At the HSE06 level, the complex formed by oxygen-site carbon and hafnium-site zirconium in polar orthorhombic HfO2 (Pca21) (charge +1, spin 1/2, on the O site with 4 Hf at a mean 2.18 Å, about C1 symmetry, nucleus: O with 3 Hf at 2.04 to 2.15 Å, 2.72 Å from the atom with the most spin) (remark: the electron may be partly the host's own) shows an oxygen-17 hyperfine interaction tensor eigenvalue closest to zero of -4.86 MHz, an intermediate-magnitude principal value of the ¹⁷O hyperfine tensor of -4.97 MHz, a ¹⁷O A-tensor eigenvalue of largest magnitude of -21.2 MHz and a core spin-polarisation contribution to A_iso(¹⁷O) of 4.19 MHz.